At the r2SCAN level, Sc3IrPd2Sn3 (P-62m) shows a formation enthalpy of -0.89 eV atom⁻¹. At the r2SCAN level, orthorhombic Ba3Pt2Zn9 (No. 71) shows an ε_2 at 0.5 eV excluding the intraband (Drude) term of 75, an ε_2 at 0.75 eV excluding the intraband (Drude) term of 39, an ε_2 at 1 eV excluding the intraband (Drude) term of 27, an ε_2 at 1.25 eV excluding the intraband (Drude) term of 20, an ε_2 at 1.5 eV excluding the intraband (Drude) term of 15 and an ε_2 at 2 eV excluding the intraband (Drude) term of 12. At the r2SCAN level, triclinic RbPd(SO4)2 (No. 2) shows a number of 4p electrons per rubidium atom in filled states of 6.0, a band center ε_4p − E_VBM of occupied Rb states of -8.18 eV, a number of 4d electrons per palladium atom in filled states of 8.3, a band center ε_4d − E_VBM of occupied Pd states of -2.05 eV, a number of 3p electrons per sulfur atom in filled states of 1.2 and a band center ε_3p − E_VBM of occupied S states of -6.31 eV. According to r2SCAN, hexagonal YbRhSn (No. 189) has a D(E_F) of 0.97 per eV per atom.